Formula  Symmetry  Case  Theory  Remark  Result
FeSi-type RuGe  -  silicon substitutional on germanium, in the growth that favours it most  r2SCAN with HSE06 band edges  -  formation energy with Fermi level in mid gap 0.11 eV
c-silicon  -  hydrogen–germanium defect pair (H_i–Ge_Si)  HSE06  -  binding energy (positive if they attract) (Ge_Si(0) + H_i(+1) → Ge_Si–H_i(+1)) 0.00 eV; binding energy (positive if they attract) (Ge_Si(0) + H_i(-1) → Ge_Si–H_i(-1)) 0.13 eV
orthorhombic PtSnS  Pca21  (010) surface plane, S termination above Pt  r2SCAN  -  filled surface states above valence top 0.14 eV; tensile surface stress averaged over directions 0.3 N/m
tetragonal LaAg2Si2  I4/mmm  (112) surface plane, Si termination above LaAg2  r2SCAN  -  surface energy 1.15 J/m²
rhombohedral rubidium zirconium phosphate  R-3c  carbon substitutional on oxygen, site 36f at 0.05 0.21 0.2  HSE06  further charges may be stable  transition level above valence band (+4/+2) 1.52 eV; transition level below conduction band (+4/+2) 4.81 eV; transition level above valence band (+2/0) 2.55 eV; transition level below conduction band (+2/0) 3.78 eV; transition level above valence band (0/-1) 4.06 eV; transition level below conduction band (0/-1) 2.27 eV
monoclinic CsGaTe2  C2/c  (110) surface plane, GaTe2 termination above CsTe, from the bulk band edges  r2SCAN+rVV10  -  ionization energy 4.71 eV
CaFeO2  P-421m  (110) surface, ending in half a plane of Fe over O, from the bulk band edges  HSE06  -  ionization energy 5.59 eV
AgInSe0.75Te1.25  I-42d  random-alloy phase  r2SCAN+rVV10  -  volume 31.1 Å³ per atom
β-thorium tetrachloride  -  chlorine self-interstitial, in the growth that favours it most  r2SCAN+rVV10 with HSE06 band edges  -  formation energy with Fermi level in mid gap 0.33 eV
monoclinic Fr2ZrW3O12  C2  -  r2SCAN+U  -  nearest neighbours (W–O) 1.80 Å; nearest neighbours (Zr–O) 2.08 Å; nearest neighbours (Fr–O) 3.17 Å
Sc3AlN2  P63/mmc  (0001) surface, ending in Al over Sc  r2SCAN  -  work function 4.48 eV
wurtzite gallium nitride  -  germanium substitutional on gallium  HSE06  shallow levels aren't counted  only stable charge 1 e
tetragonal SrCu2O4  I41/a  fluorine substitutional on oxygen  r2SCAN with HSE06 band edges  -  transition level above valence band (+1/0) 1.55 eV; transition level below conduction band (+1/0) 0.76 eV
rhombohedral barium phosphate  R-3m  vacant barium site, site 6c at 0 0 0.21  r2SCAN with HSE06 band edges  -  transition level above valence band (-1/-2) 1.62 eV; transition level below conduction band (-1/-2) 5.38 eV
chalcopyrite CuGaSe2  I-42d  Ga vacancy  r2SCAN with HSE06 band edges  further charges may be stable  unpaired electrons (charge 0) 1; unpaired electrons (charge -1) 2; unpaired electrons (charge -2) 1; unpaired electrons (charge -3) 0.00
Mg6SeS5  C2/m  interstitial S, in the growth that favours it most  r2SCAN with HSE06 band edges  further charges may be stable  formation energy with Fermi level in mid gap 2.55 eV
anatase titanium dioxide  I41/amd  niobium–aluminum defect pair (Nb_Ti–Al_Ti)  r2SCAN  -  binding energy (positive if they attract) (Al_Ti(0) + Nb_Ti(+1) → Al_Ti–Nb_Ti(+1)) 0.08 eV; binding energy (positive if they attract) (Al_Ti(-1) + Nb_Ti(+1) → Al_Ti–Nb_Ti(0)) 0.11 eV
monoclinic Sr2P6O17  P21  chlorine substitutional on oxygen, site 2a at 0.46 0.52 0.56  r2SCAN with HSE06 band edges  -  transition level above valence band (+1/-1) 4.26 eV; transition level below conduction band (+1/-1) 3.23 eV
Ba2MgC6O6N6  R-3  Ba on Mg's site  r2SCAN with HSE06 band edges  -  zero phonon line (electron capture at charge +1) 4.98 eV; relaxation energy (electron capture at charge +1) 1.16 eV; mean phonon energy (electron capture at charge +1) 110 meV; classical barrier to nonradiative capture (electron capture at charge +1) 3.17 eV; emission peak if radiative (electron capture at charge +1) 3.83 eV; emission width at 300 K (electron capture at charge +1) 0.85 eV
monoclinic ordered Hf0.5Zr0.5O2  Pc  titanium–aluminum defect pair (Ti_Hf–Al_Hf), an ordered alloy  HSE06  Al_Hf–Ti_Hf(+1) can rearrange into a lower defect; Al_Hf–Ti_Hf can rearrange into a lower defect; the host may rearrange around Al_Hf–Ti_Hf(+1)  net spin moment (charge +1) 2 μB
KGdW2O8  C2/c  (11-2) surface, ending in 2 O over O, from the bulk band edges  r2SCAN  -  electron affinity 3.88 eV
InAl3P4  P-43m  (210) surface, ending in In (out of InAl) over P, half a plane of Al and P, from the bulk band edges  HSE06  -  ionization energy 5.39 eV
cubic aluminum nitride  F-43m  aluminum vacancy migration, ion charge: 3, path: the easiest  HSE06 on a learned potential's paths  -  migration barrier 2.30 eV
δ-Y2S3  P21/m  (001) surface, ending in YS over S, from the bulk band edges  HSE06  -  ionization energy 5.70 eV